First-principles data

Crystal & Case & Theory & Remark & Result \\
\hline
F in place of one Si atom 0.6 Å below the Si-terminated hexagonal MoSi2(10-11) surface & relaxed F position: off-site & r2SCAN+rVV10 on rescaled rev-vdW-DF2 geometries & the same calculation in rev-vdW-DF2 missed its lab check on pure metals; metastable, as a structure with a displaced host atom lies over 1 eV lower & formation energy of substitutional F on the Si site relative to HF(g) − 1/2 H$_2$(g) and Si(s) 0.22 eV; ΔE$_{seg}$ (this site minus the equivalent site at 4.5 Å depth) -3.03 eV \\
Ta substituting for one Rh atom 2.2 Å beneath the stepped Rh(211) surface & - & rev-vdW-DF2 & this method missed its lab check on pure metals & reaction energy ΔE for host + Ta(s) → Ta-substituted host + Rh(s) -2.37 eV; ΔE$_{seg}$ (this site minus the equivalent site at 4.5 Å depth) -0.49 eV \\
Si-terminated C49-TiSi$_2$(021) with one Ti atom 4.5 Å below the surface replaced by Al & axes a < c < b & rev-vdW-DF2 & this method missed its lab check on pure metals; the real surface would probably be partly covered by its own adatoms; metastable, as a structure with a displaced host atom lies lower & reaction energy ΔE for host + Al(s) → Al-substituted host + Ti(s) 3.41 eV \\
C in place of one Mo atom 2.5 Å below the Mo(111) surface & C relaxes off the site & r2SCAN+rVV10 on rescaled rev-vdW-DF2 geometries & the same calculation in rev-vdW-DF2 missed its lab check on pure metals; metastable, as a structure with a displaced host atom lies over 1 eV lower & substitution energy E$_{subst}$ with CH$_4$ gas minus 2 H$_2$ as the C source and solid Mo as the Mo sink 3.90 eV; ΔE$_{seg}$ (this site minus the equivalent site at 5.2 Å depth) -0.40 eV \\
C in place of one Ru atom 3.9 Å below the stepped Ru(10-15) surface & C relaxes off the site & BEEF-vdW on rescaled rev-vdW-DF2 geometries & the same calculation in rev-vdW-DF2 missed its lab check on pure metals & substitution energy E$_{subst}$ with CH$_4$ gas minus 2 H$_2$ as the C source and solid Ru as the Ru sink 4.28 eV \\
single hafnium atom substituted into the copper lattice 2.1 Å beneath the (111) face & - & r2SCAN+rVV10 on rescaled rev-vdW-DF2 geometries & the same calculation in rev-vdW-DF2 missed its lab check on pure metals & reaction energy ΔE for host + Hf(s) → Hf-substituted host + Cu(s) 0.35 eV; ΔE$_{seg}$ (this site minus the equivalent site at 4.1 Å depth) -0.11 eV \\
one Ge atom filling a single Si vacancy 3.3 Å beneath the Ni/Si-terminated (010) facet of NiSi & indices refer to a cell with b < a < c & BEEF-vdW on rescaled rev-vdW-DF2 geometries & the same calculation in rev-vdW-DF2 missed its lab check on pure metals & reaction energy ΔE for host + Ge(s) → Ge-substituted host + Si(s) 0.51 eV; ΔE$_{seg}$ (this site minus the equivalent site at 5.0 Å depth) -0.02 eV \\